Calculations on a freestanding sheet of SnGeSb4Se8 with vdW-DF3-opt2 (remark: doubtful: it includes the strain energy of another functional's geometry) yield an energy of formation of -0.2 eV per atom.